First-principles data

Q: What does MACE-MPA-0 (machine-learned potential) give for a neutral vacancy on the In sublattice (V<sub>In</sub>) (next to 2 As and 2 P) in In<sub>5</sub>Ga<sub>3</sub>P<sub>3</sub>As<sub>5</sub> (Pmm2) (pure-element reservoirs, 32-atom supercell)?
A: The E<sub>f</sub> is 2.3 eV.

Task: estimate the HSE result for a neutral vacancy on the In sublattice (V<sub>In</sub>) (site 1 of 3) in In<sub>3</sub>GaP<sub>2</sub>Sb<sub>2</sub> (Pm) (pure-element reservoirs, 32-atom supercell) (remark: doubtful: it includes the strain energy of another functional's geometry).
Answer: E<sub>f</sub> 2.0 eV